Ta<sub>2</sub>NbW<sub>3</sub> (C2/m), Hf dopant on a Ta site (site 2 of 3), 1 of 12 replaced
functional: DFT (r2SCAN)
substitution energy: 0.77 eV